First-principles data

compound & space group & case & method & remark & result \\
\hline
GeSi5 & P2/c, no. 13 & +3% biaxial strain in the (001) plane, other dimensions held & HSE06 hybrid DFT & - & calculated min. direct gap 0.891 eV; directionally averaged hole effective mass (harmonic mean) 0.190 mₑ; strain energy 23.99 meV/atom; mean in-plane stress (negative in compression) 5.866 GPa \\
germanium carbide (GeC) & P3m1, no. 156 & - & HSE06 hybrid DFT & - & formation energy 0.36 eV/atom \\
Mn6CrTi5 & Immm, no. 71 & +3% uniaxial strain along [010], other dimensions held & r2SCAN meta-GGA & - & average nearest-neighbor distance ⟨d_NN⟩ 2.515 Å; shortest Ti nearest-neighbour distance 2.513 Å; maximum first-shell Ti–neighbour separation r_max 3.023 Å \\
WMnPbO6 & P312, no. 149 & - & BEEF-vdW & - & magnetic moment 0.33 Bohr magnetons per atom \\
PtSn2VS8 & P2/m, no. 10 & - & HSE03 & doubtful: the run may have ended in a false, metastable or unconverged electronic or spin state & magnetic moment 0.09 Bohr magnetons per atom \\
NiCs2TeO6 & P-3m1, no. 164 & - & r2SCAN meta-GGA & - & B_0 39 GPa \\
HgCo4Sc3 & R-3m, no. 166 & - & r2SCAN meta-GGA & - & V/N 14.8 Å3/atom \\
Al2Mn3Ge & Cmmm, no. 65 & - & PET-OMat-S (machine-learned potential) & - & VRH shear modulus G 75.15 GPa; isotropic Young's modulus in the Voigt–Reuss–Hill (VRH) scheme 191.2 GPa; ν_VRH 0.272; longitudinal acoustic velocity (polycrystalline average) 6.257 km s⁻¹; polycrystalline shear wave velocity 3.502 km s⁻¹; Debye temperature (elastic) 491.6 K \\
CoW2 & Cmcm, no. 63 & - & HSE06 hybrid DFT & - & V/N 13.9 Å3/atom \\
RhLa3S2 & I4/mmm, no. 139 & - & PBEsol+DMFT & - & maximum dynamically screened moment of a d shell in the paramagnetic state 0.039 μ_B; max. instantaneous d moment 1.170 μ_B; QP mass enhancement 1.013 \\
Pu2SOH2 & P-4m2, no. 115 & - & HSE06 hybrid DFT & - & V/N 16.8 Å3/atom \\
NiPtCo6 & C2/m, no. 12 & +2.4% uniaxial strain along [100], other dimensions held & r2SCAN meta-GGA & - & magnetic moment 1.55 Bohr magnetons per atom \\
Bi3Se4 & R-3m, no. 166 & -3% biaxial strain in the (0001) plane & HSE06+D3(BJ) & doubtful: the k-mesh, or the interpolation on it, may be too coarse & density of states within about 0.2 eV of the Fermi energy 0.292 states/eV per atom \\
WNb2Hf2C5 & R3m, no. 160 & at 6 GPa & DFT (PBEsol) & - & density of states within about 0.4 eV of the Fermi energy 0.288 states/eV per atom \\
MoTiAs2 & Pmc21, no. 26 & -2% uniaxial strain along [001] & r2SCAN meta-GGA & - & a 3.445 Å; b 6.450 Å; c-axis length 5.979 Å; theoretical density 7.342 g/cm3; average nearest-neighbor distance ⟨d_NN⟩ 2.501 Å; shortest Ti nearest-neighbour distance 2.489 Å \\
Ga2Sc3Na3N6 & P-6, no. 174 & - & r2SCAN meta-GGA & - & V/N 13.3 Å3/atom \\